Simulation summary

crystal, case, method, remark, result
amorphous indium gallium zinc oxide with an atomic ratio of In:Ga:Zn = 2:3:1, "O atom (bonded to 2 Ga and 2 Zn; to 1 In, 2 Ga and 1 Zn without the defect; 1.84 Å from the defect) at an O vacancy with one H 3.9 Å away (charge -1; as H on metal; the missing O was bonded to 1 In, 2 Ga and 1 Zn; the metals nearest to the vacant site are Zn at 1.5 Å, Ga at 1.8 Å, Ga at 2.1 Å, Zn at 2.6 Å and In at 3.6 Å)", DFT-r2SCAN, "such values missed their lab check; a learned potential made the glass; metals trap two of the electrons, and in HSE06 such forms are almost never as stable as charge +1", oxygen-17 quadrupolar coupling C_Q 2.74 MHz; asymmetry parameter η of the electric field gradient tensor 0.65
amorphous In-Zn oxide (In:Zn = 1:3), "O atom (bonded to 1 In and 3 Zn; 2.83 Å from the defect) at interstitial H (charge -1; as H on metal; nearest metals Zn at 1.7 Å, Zn at 1.8 Å, Zn at 2.4 Å, Zn at 3.0 Å and Zn at 3.3 Å)", LAK on r²SCAN geometries, such values missed their lab check; a learned potential made the glass; it may ionize in a larger cell; usually not the lowest form at this charge, oxygen-17 quadrupolar coupling C_Q -1.63 MHz
a-In-Zn-O (cation ratio In:Zn = 2:1), "O atom (neighbours In at 2.08 Å (which has 6 O), In at 2.08 Å (6 O), In at 2.15 Å (6 O); 3.44 Å from the defect) at an O vacancy holding one H (charge +1; as H on metal; the missing O was bonded to 3 In; nearest metals In at 2.0 Å, In at 2.3 Å, In at 3.4 Å, In at 3.6 Å and In at 3.8 Å)", HSE06 on r²SCAN geometries, such values missed their lab check; a learned potential made the glass, oxygen-17 quadrupolar coupling C_Q 4.68 MHz; asymmetry parameter η of the electric field gradient tensor 0.67
amorphous Ga-Zn oxide (Ga:Zn = 1:1), "O atom (bonded to 1 Ga and 3 Zn; 3.64 Å from the defect) at interstitial H (charge -1; as a hydroxyl; nearest metals Zn at 2.4 Å, Zn at 2.4 Å, Zn at 2.6 Å, Zn at 2.7 Å and Zn at 3.2 Å)", LAK on r²SCAN geometries, "such values missed their lab check; a learned potential made the glass; metals trap two of the electrons; includes a lasting rearrangement of the glass; the sign means little, as η is near 1", oxygen-17 quadrupolar coupling C_Q 2.26 MHz
a-In-Ga-O (cation ratio In:Ga = 1:5), "O atom (bonded to 1 In and 3 Ga at 1.87 to 2.28 Å), pristine structure from quench run 7", LAK on r²SCAN geometries, such values missed their lab check; a learned potential made the glass, oxygen-17 quadrupolar coupling C_Q -3.80 MHz
a-Ga-Zn-O (cation ratio Ga:Zn = 1:2), "O atom (bonded to 1 Ga and 3 Zn; 3.20 Å from the defect) at an O vacancy (charge 0; the missing O was bonded to 1 Ga and 3 Zn; nearest metals Zn at 1.4 Å, Ga at 1.7 Å, Zn at 1.9 Å, Zn at 2.4 Å and Zn at 3.4 Å)", LAK on r²SCAN geometries, such values missed their lab check; a learned potential made the glass, oxygen-17 quadrupolar coupling C_Q -3.48 MHz
a-In-Ga-O (cation ratio In:Ga = 3:1), "O atom (bonded to 2 In and 1 Ga; 3.16 Å from the defect) at an O vacancy holding two H (charge +2; as one H on metal and a hydroxyl; the missing O was bonded to 2 In and 2 Ga; nearest metals Ga at 1.8 Å, In at 2.4 Å, Ga at 2.4 Å, In at 2.4 Å and Ga at 3.4 Å)", DFT-r2SCAN, such values missed their lab check; a learned potential made the glass, oxygen-17 quadrupolar coupling C_Q 6.62 MHz; asymmetry parameter η of the electric field gradient tensor 0.46
low-density amorphous InGaZnO4 (5.53 g/cm³), "O atom (bonded to 3 In and 1 Zn; 2.91 Å from the defect) at an O vacancy with one H 3.2 Å away (charge -1; as H on metal; the missing O was bonded to 3 In and 1 Ga; the metals nearest to the vacant site are Zn at 1.4 Å, In at 1.8 Å, In at 2.3 Å, Ga at 3.0 Å and Ga at 3.5 Å)", DFT-r2SCAN, "such values missed their lab check; a learned potential made the glass; metals trap two of the electrons, and in HSE06 such forms are almost never as stable as charge +1; includes a lasting rearrangement of the glass", oxygen-17 quadrupolar coupling C_Q 3.55 MHz; asymmetry parameter η of the electric field gradient tensor 0.24
amorphous indium gallium zinc oxide with an atomic ratio of In:Ga:Zn = 4:1:1, "O atom (bonded to 2 In and 1 Ga; 2.79 Å from the defect) at an O vacancy holding one H (charge -1; as H on metal; the missing O was bonded to 1 In and 2 Ga; nearest metals Ga at 1.6 Å, In at 1.7 Å, Ga at 2.1 Å, In at 3.5 Å and In at 3.6 Å)", DFT-r2SCAN, "such values missed their lab check; a learned potential made the glass; it may ionize in a larger cell; metals trap two of the electrons, and in HSE06 such forms are almost never as stable as charge +1", oxygen-17 quadrupolar coupling C_Q 3.46 MHz; asymmetry parameter η of the electric field gradient tensor 0.80
amorphous indium gallium zinc oxide with an atomic ratio of In:Ga:Zn = 2:1:2, "O atom (bonded to 3 In and 1 Zn; 3.74 Å from the defect) at an O vacancy (charge 0; the missing O was bonded to 1 In and 3 Zn; nearest metals Zn at 1.5 Å, In at 1.9 Å, Zn at 2.3 Å, Zn at 2.5 Å and Zn at 3.7 Å)", DFT-r2SCAN, such values missed their lab check; a learned potential made the glass, oxygen-17 quadrupolar coupling C_Q -2.74 MHz; asymmetry parameter η of the electric field gradient tensor 0.47
amorphous indium gallium zinc oxide with an atomic ratio of In:Ga:Zn = 3:2:1, "O atom (bonded to 3 In and 1 Ga; 3.57 Å from the defect) at an O vacancy (charge 0; the missing O was bonded to 3 In and 1 Ga; nearest metals Ga at 1.6 Å, In at 2.0 Å, In at 2.6 Å, In at 2.6 Å and In at 3.6 Å)", DFT-r2SCAN, such values missed their lab check; a learned potential made the glass, oxygen-17 quadrupolar coupling C_Q -2.40 MHz; asymmetry parameter η of the electric field gradient tensor 0.31
amorphous In-Ga-Zn oxide (In:Ga:Zn = 1:4:1), "O atom (bonded to 3 Ga at 1.87 to 1.92 Å), defect-free, quenched sample 7", LAK on r²SCAN geometries, such values missed their lab check; a learned potential made the glass, oxygen-17 quadrupolar coupling C_Q 5.40 MHz
a-In-Zn-O (cation ratio In:Zn = 1:1), "O atom (bonded to 2 In and 2 Zn at 1.88 to 2.23 Å), pristine structure from quench run 6", r²SCAN with semicore states, such values missed their lab check; a learned potential made the glass, oxygen-17 quadrupolar coupling C_Q -1.27 MHz
a-Ga-Zn-O (cation ratio Ga:Zn = 2:1), "O atom (bonded to 3 Ga and 1 Zn; to 2 Ga and 1 Zn without the defect; 2.39 Å from the defect) at an O vacancy holding two H (charge 0; as two H on metals; the missing O was bonded to 2 Ga and 2 Zn; nearest metals Zn at 1.7 Å, Ga at 2.0 Å, Ga at 2.2 Å, Zn at 2.4 Å and Zn at 3.5 Å)", HSE06 on r²SCAN geometries, such values missed their lab check; a learned potential made the glass, oxygen-17 quadrupolar coupling C_Q 3.34 MHz
Ga2O3 in the amorphous state, "O atom (bonded to 3 Ga; 3.09 Å from the defect) at an O vacancy with one H 2.5 Å away (charge -1; as H on metal; the missing O was bonded to 3 Ga; the metals nearest to the vacant site are Ga at 1.1 Å, Ga at 1.6 Å, Ga at 2.5 Å, Ga at 3.1 Å and Ga at 3.4 Å)", LAK on r²SCAN geometries, such values missed their lab check; a learned potential made the glass; metals trap two of the electrons, oxygen-17 quadrupolar coupling C_Q 5.33 MHz
a-In-Ga-O (cation ratio In:Ga = 1:2), "O atom (bonded to 1 In and 2 Ga; 3.90 Å from the defect) at interstitial H (charge -1; as a hydroxyl; nearest metals Ga at 2.4 Å, In at 2.7 Å, Ga at 2.8 Å, Ga at 3.1 Å and Ga at 3.2 Å)", HSE06 on r²SCAN geometries, "such values missed their lab check; a learned potential made the glass; metals trap two of the electrons, and in HSE06 such forms are almost never as stable as charge +1; includes a lasting rearrangement of the glass", oxygen-17 quadrupolar coupling C_Q 6.20 MHz
a-In-Zn-O (cation ratio In:Zn = 5:1), "O atom (bonded to 2 In and 2 Zn; 3.72 Å from the defect) at interstitial H (charge -1; as a hydroxyl; nearest metals In at 2.4 Å, In at 2.7 Å, In at 2.8 Å, In at 2.8 Å and Zn at 3.2 Å)", DFT-r2SCAN, "such values missed their lab check; a learned potential made the glass; it may ionize in a larger cell; metals trap two of the electrons, and in HSE06 such forms are almost never as stable as charge +1; includes a lasting rearrangement of the glass", oxygen-17 quadrupolar coupling C_Q 2.26 MHz; asymmetry parameter η of the electric field gradient tensor 0.21
amorphous In2O3, "O atom (bonded to 4 In; 3.34 Å from the defect) at interstitial H (charge -1; as a hydroxyl; nearest metals In at 2.6 Å, In at 2.7 Å, In at 2.7 Å, In at 2.9 Å and In at 2.9 Å)", DFT-r2SCAN, "such values missed their lab check; a learned potential made the glass; metals trap two of the electrons, and in HSE06 such forms are almost never as stable as charge +1; includes a lasting rearrangement of the glass", oxygen-17 quadrupolar coupling C_Q 2.18 MHz; asymmetry parameter η of the electric field gradient tensor 0.25
amorphous indium gallium zinc oxide with an atomic ratio of In:Ga:Zn = 1:2:1, "O atom (bonded to 3 In and 1 Ga; 3.51 Å from the defect) at an O vacancy with one H 3.5 Å away (charge -1; as H on metal; the missing O was bonded to 1 In and 2 Ga; the metals nearest to the vacant site are In at 1.5 Å, Ga at 1.7 Å, In at 2.6 Å, Ga at 2.9 Å and Ga at 3.2 Å)", LAK on r²SCAN geometries, "such values missed their lab check; a learned potential made the glass; metals trap two of the electrons, and in HSE06 such forms are almost never as stable as charge +1", oxygen-17 quadrupolar coupling C_Q -2.70 MHz
amorphous indium gallium zinc oxide with an atomic ratio of In:Ga:Zn = 5:1:3, "O atom (bonded to 2 In and 1 Zn; 2.90 Å from the defect) at an O vacancy (charge 0; the missing O was bonded to 3 In and 1 Zn; nearest metals Zn at 1.7 Å, In at 2.0 Å, In at 2.2 Å, In at 2.8 Å and Zn at 3.0 Å)", HSE06 on r²SCAN geometries, such values missed their lab check; a learned potential made the glass; it may ionize in a larger cell, oxygen-17 quadrupolar coupling C_Q 4.89 MHz
a-Ga-Zn-O (cation ratio Ga:Zn = 5:1), "O atom (bonded to 1 Ga and 2 Zn at 1.82 to 2.01 Å), pristine structure from quench run 6", LAK on r²SCAN geometries, such values missed their lab check; a learned potential made the glass, oxygen-17 quadrupolar coupling C_Q 4.96 MHz
a-In-Ga-O (cation ratio In:Ga = 2:1), "O atom (bonded to 3 In at 2.05 to 2.11 Å), pristine structure from quench run 3", LAK on r²SCAN geometries, such values missed their lab check; a learned potential made the glass, oxygen-17 quadrupolar coupling C_Q 4.46 MHz
a-In-Zn-O (cation ratio In:Zn = 1:2), "O atom (bonded to 1 In and 4 Zn; 3.98 Å from the defect) at interstitial H (charge -1; as a hydroxyl; nearest metals Zn at 2.2 Å, Zn at 2.5 Å, Zn at 2.6 Å, In at 2.8 Å and In at 2.9 Å)", LAK on r²SCAN geometries, "such values missed their lab check; a learned potential made the glass; it may ionize in a larger cell; metals trap two of the electrons, and in HSE06 such forms are almost never as stable as charge +1", oxygen-17 quadrupolar coupling C_Q 1.29 MHz
a-In-Ga-O (cation ratio In:Ga = 1:1), "O atom (bonded to 1 In and 2 Ga; 2.60 Å from the defect) at an O vacancy with one H 4.3 Å away (charge -1; as H on metal; the missing O was bonded to 1 In and 2 Ga; the metals nearest to the vacant site are Ga at 1.6 Å, Ga at 1.7 Å, In at 1.8 Å, Ga at 2.7 Å and Ga at 4.2 Å)", LAK on r²SCAN geometries, "such values missed their lab check; a learned potential made the glass; metals trap two of the electrons, and in HSE06 such forms are almost never as stable as charge +1", oxygen-17 quadrupolar coupling C_Q 4.22 MHz